First-principles data

| compound | space group | functional | result |
|---|---|---|---|
| Bi2AuMg6 | P-62m, hexagonal | r2SCAN | ⟨q_Bader⟩(Mg) 1.50 e; ⟨q_Bader⟩(Au) -4.21 e; ⟨q_Bader⟩(Bi) -2.39 e |
| Ti2YLaO6 | Pmc21, orthorhombic | r2SCAN+U | ⟨q_Bader⟩(La) 2.10 e; ⟨q_Bader⟩(Y) 2.23 e; ⟨q_Bader⟩(Ti) 2.04 e; ⟨q_Bader⟩(O) -1.40 e |
| C8H8ClIO | P21/c, monoclinic | r2SCAN+rVV10 | ⟨q_Bader⟩(C) 0.04 e; ⟨q_Bader⟩(H) 0.14 e; ⟨q_Bader⟩(O) -1.21 e; ⟨q_Bader⟩(I) 0.01 e; ⟨q_Bader⟩(Cl) -0.27 e |
| Sc2Ni3P4 | P-4m2 | r2SCAN | ⟨q_Bader⟩(Sc) 1.64 e; ⟨q_Bader⟩(Ni) -0.08 e; ⟨q_Bader⟩(P) -0.76 e |
| Al3IrZr2 | R-3m, rhombohedral | r2SCAN | ⟨q_Bader⟩(Zr) 1.27 e; ⟨q_Bader⟩(Ir) -4.12 e; ⟨q_Bader⟩(Al) 0.53 e |
| G-phase Ni16Nb6Si7 | - | r2SCAN | ⟨q_Bader⟩(Nb) 1.21 e; ⟨q_Bader⟩(Ni) -0.56 e; ⟨q_Bader⟩(Si) 0.24 e |
| Cu8TeS4 | Cm, monoclinic | r2SCAN | ⟨q_Bader⟩(Cu) 0.42 e; ⟨q_Bader⟩(Te) -0.19 e; ⟨q_Bader⟩(S) -0.79 e |
| Ba4Ga5 | P63/mmc | r2SCAN | ⟨q_Bader⟩(Ba) 0.89 e; ⟨q_Bader⟩(Ga) -0.71 e |